DFT results

Al<sub>3</sub>Lu<sub>9</sub>O<sub>2</sub> (space group P-3m1, No. 164), using the Sc<sub>9</sub>Al<sub>3</sub>O<sub>2</sub> cell parameters
functional: GGA-PBEsol
mean distance to the nearest neighbour: 2.387 Å
mean distance from the Lu site to its first shell of neighbours: 2.196 Å

Ag<sub>7</sub>Co (space group I4/mmm, No. 139)
functional: vdW-DF2
magnetic moment: 0.00 μB per atom

RuTi<sub>2</sub> (space group P-3m1, No. 164)
functional: r²SCAN
density of states within about 0.2 eV of the Fermi level: 0.616 states/eV per atom
spin polarisation near the Fermi level: 6.11 %
shear modulus (Hill average): 75.26 GPa
Young's modulus (Hill average): 197.4 GPa
elastic constant C11: 271.2 GPa
elastic constant C12: 126.5 GPa

cubic perovskite BaO<sub>3</sub>Zr, (110) in-plane biaxial strain of -3%, no out-of-plane cell relaxation
functional: r²SCAN
mean distance to the nearest neighbour: 2.221 Å
shortest distance from Zr to its first shell of neighbours: 2.039 Å
longest distance from Zr to its first shell of neighbours: 2.071 Å

Bi<sub>4</sub>Se<sub>7</sub>Si (space group P-3m1, No. 164)
functional: optB88-vdW
volume: 28.7 Å³ per atom

Na4Si3Ge (space group Pmm2), -1% biaxial strain in the (010) plane
functional: PET-OMAD-S (machine-learned potential)
volume: 23.2 Å³ per atom

CaCl<sub>8</sub>MgSr<sub>2</sub> (space group Cmmm, No. 65), (100) in-plane biaxial strain of +2%, no out-of-plane cell relaxation
functional: HSE
calculated band gap: 6.09 eV

Y3Ni3Cd2N2 (space group R-3m)
functional: GGA-PBEsol
formation energy: -0.42 eV per atom

Ca<sub>2</sub>Cu<sub>3</sub>Ga (space group R-3m, No. 166)
functional: HSE
volume: 18.7 Å³ per atom

CsMg4SbAs2 (space group P4/mmm), -1% biaxial strain in the (100) plane
functional: HSE
volume: 28.5 Å³ per atom

NiSb<sub>2</sub>U (space group P4/nmm, No. 129)
functional: r²SCAN
remark: not the ground state; doubtful
formation energy: -0.53 eV per atom

LiMg<sub>2</sub>Ni (space group Fm-3m, No. 225)
functional: HSE12s
bulk modulus: 54 GPa

CaLu<sub>2</sub>P<sub>4</sub>Ti (space group P2/m, No. 10)
functional: MACE-MPA-0 (machine-learned potential)
bulk modulus: 87 GPa

O<sub>2</sub>TeY<sub>2</sub> (space group I4/mmm, No. 139), (110) in-plane biaxial strain of +1%
functional: GGA-PBEsol
remark: without LO-TO splitting
highest zone-center phonon: 519 cm⁻¹

ordered ScTeCl<sub>0.5</sub>Br<sub>0.5</sub> (space group Cm, No. 8)
functional: rVV10
hole mass (harmonic mean over directions): 0.639 m_e

Al<sub>2</sub>C<sub>2</sub>Cr<sub>3</sub>Ta (space group P3m1, No. 156)
functional: SevenNet-l3i5 (machine-learned potential)
remark: without LO-TO splitting
highest zone-center phonon: 633 cm⁻¹